Simulation summary

Within DFT-PBEsol, ordered Mg0.25Zn0.75O (P3m1, #156) is found to have a lowest optical phonon at the zone centre (negative if imaginary) of 70.83 cm⁻¹.
ordered Sn0.25Si0.75C (Pmm2, #25) was studied in DFT-PBEsol, where its lowest optical phonon at the zone centre (negative if imaginary) equals 167.4 cm⁻¹.
NaLiCl2 (P4/mmm) was studied in DFT-PBEsol, where its lowest optical phonon at the zone centre (negative if imaginary) equals 42.46 cm⁻¹, its mean electronic relative permittivity equals 2.764, its long-wavelength refractive index (mean over directions) equals 1.663 and its birefringence (extraordinary less ordinary index) equals 0.000.
Within DFT-PBEsol, cubic scandium nitride (-3% (001) biaxial strain) is found to have a lowest optical phonon at the zone centre (negative if imaginary) of 216.5 cm⁻¹.
TaW (Cmme) was studied in MACE-MPA-0 (machine-learned potential), where its lowest optical phonon at the zone centre (negative if imaginary) equals 78.32 cm⁻¹.
trigonal tellurium (P3_121, #152) (+0.8% (0001) biaxial strain) was studied in PBE+D3, where its lowest optical phonon at the zone centre (negative if imaginary) equals 79.49 cm⁻¹.
An atomically thin sheet of lead(II) oxide (uniaxially strained by +2% along a shortest lattice vector, transverse dimensions unchanged) was studied in DFT (r2SCAN), where its lowest optical phonon at the zone centre (negative if imaginary) equals -65.63 cm⁻¹.
Within PET-OMat-S+D3(BJ) (machine-learned potential), ordered W0.25Mo0.75S2 (Imm2, #44) is found to have a lowest optical phonon at the zone centre (negative if imaginary) of 26.29 cm⁻¹.